Computed values

Q: What does LDA give for Sn2AuPd3 (No. 164)?
A: The density of electronic states g(E) within roughly 0.2 eV on either side of the Fermi level is 0.340 states/eV per atom.

Q: What does HSE06 give for ZnIrTiY (No. 216) (on the lattice of YScIrZn)?
A: The density of electronic states g(E) within roughly 0.2 eV on either side of the Fermi level is 0.375 states/eV per atom and the average Fermi velocity is 3.540 10⁵ m/s.

Q: What does PBEsol+D3(BJ) give for Sn2AgCdSr (No. 119)?
A: The density of electronic states g(E) within roughly 0.2 eV on either side of the Fermi level is 0.212 states/eV per atom.

Q: What does PBEsol give for CuAuMg4 (No. 97)?
A: The density of electronic states g(E) within roughly 0.2 eV on either side of the Fermi level is 0.362 states/eV per atom.

Q: What does r²SCAN give for AlNbMn (No. 194) (remark: doubtful)?
A: The density of electronic states g(E) within roughly 0.2 eV on either side of the Fermi level is 0.549 states/eV per atom.

Task: estimate the r²SCAN-L result for Ta2Se3 (No. 11) (-3% biaxial strain in the (010) plane).
Answer: density of electronic states g(E) within roughly 0.2 eV on either side of the Fermi level 0.405 states/eV per atom, ΔE vs. the undeformed cell 18.59 meV atom⁻¹ and average in-plane normal stress (+ tensile, − compressive) -5.029 GPa

Task: estimate the AM05 result for In3AgLa2 (No. 156) (at 4.5 GPa).
Answer: density of electronic states g(E) within roughly 0.2 eV on either side of the Fermi level 0.488 states/eV per atom

Q: What does HSE06 give for LaIr3Pt2 (P6/mmm)?
A: The density of electronic states g(E) within roughly 0.2 eV on either side of the Fermi level is 0.547 states/eV per atom.